* CoNb₂Si₂ (space group C2/m), (001) surface, slab thickness = 15.9 Å: PET-OMat-S (machine-learned potential) specific surface energy 2.20 J m-2
* Mg₂PbSn₂Se₂Te₃ (space group Immm): HSE06 volumetric mass density 6.063 g/cm^3, mean nearest-neighbour (NN) spacing 2.904 Å, unit-cell edge length a 4.210 Å, lattice parameter b 6.244 Å, lattice parameter c 21.54 Å, mean interatomic distance between lead and its 6 nearest neighbouring atoms 3.202 Å
* Ca4PbTe5 (space group I4/mmm), (110) surface, 9.5 Å film: vdW-DF3-opt2 (remark: doubtful: it includes the strain energy of another functional's geometry) specific surface energy 0.44 J m-2
* Al₅Mn (space group P6̄2m): r2SCAN volume 14.0 Å³ per atom